DFT results

r2SCAN predicts that an O atom (bonded to 1 In, 1 Ga and 1 Zn; 2.24 Å from the defect) at interstitial H (charge -1; as a hydroxyl; nearest metals In at 2.5 Å, In at 2.7 Å, Ga at 2.9 Å, In at 3.0 Å and Ga at 3.0 Å) in amorphous InGaZnO4 of low density (5.53 g/cm³) (remark: such values missed their lab check; a learned potential made the glass; it may ionize in a larger cell; metals trap two of the electrons, and in HSE06 such forms are almost never as stable as charge +1) has a C_Q (e²qQ/h) of ¹⁷O of 5.57 MHz and a quadrupolar asymmetry parameter ηQ of 0.42.